Calculated properties

Formula	Space group	Method	Remark	Conduction-band effective mass [m0]
monoclinic W3MoSe4TeS3	Pm, monoclinic	PBEsol	doubtful	0.62